Simulation summary

InGaB2Sb4 [Amm2] by PBEsol -> aggregate shear-wave velocity V_S 2.348 km s⁻¹, Debye temperature derived from elastic moduli 269.9 K
Cu2CdSnTeS3 [Cm] by PBEsol -> aggregate shear-wave velocity V_S 2.080 km s⁻¹, Debye temperature derived from elastic moduli 246.0 K
W8AlB3 [P422] by HSE06 -> aggregate shear-wave velocity V_S 3.066 km s⁻¹, Debye temperature derived from elastic moduli 434.6 K
2H-carborundum [P63mc], wurtzite input cell by PBEsol -> aggregate shear-wave velocity V_S 7.580 km s⁻¹, Debye temperature derived from elastic moduli 1140 K; vs observed: SiC (3C, F-43m): Debye temperature 1200 K (300 K); SiC (phase not stated): transverse speed of sound 7.43 km/s (ultrasonic)